First-principles data

Task: estimate the transition-state theory on PBEsol result for a single Mn adatom at an A step (with a square microfacet) of Ru(0001) (remark: the same calculation in r2SCAN+rVV10 missed its lab check on barriers; the prefactor is assumed, and may be tenfold off).
Answer: rate per path of descending the step by exchange (25 °C) 15 s⁻¹, rate per path of descending the step by exchange (100 °C) 2700 s⁻¹, rate per path of descending the step by exchange (250 °C) 1e+06 s⁻¹ and rate per path of descending the step by exchange (400 °C) 2.7e+07 s⁻¹

Task: estimate the transition-state theory on RPBE result for a single Mo adatom at a B step (with a triangular microfacet) of Co(0001) (remark: the same calculation in r2SCAN+rVV10 missed its lab check on barriers; the search for paths was incomplete; a saddle lies slightly off the traced path; the prefactor is assumed, and may be tenfold off; only a scale, as the barrier is under 3 kT).
Answer: rate per path of descending the step by exchange (250 °C) 2e+11 s⁻¹ and rate per path of descending the step by exchange (400 °C) 3.7e+11 s⁻¹

Task: estimate the transition-state theory on r2SCAN+rVV10 result for a single Zr adatom at a B step (with a triangular microfacet) of Cu(111) (remark: this method missed its lab check on barriers; the adatom is metastable, as it's lower once it enters or rearranges the surface; the prefactor is assumed, and may be tenfold off).
Answer: rate per path of descending the step by exchange (25 °C) 7.9e+10 s⁻¹

Q: What does transition-state theory on r2SCAN+rVV10 give for an Re monomer at an A step, the kind with square microfacets, on Re(0001) (remark: this method missed its lab check on barriers; the prefactor is assumed, and may be tenfold off)?
A: The rate per path of descending the step by exchange (100 °C) is 110 s⁻¹.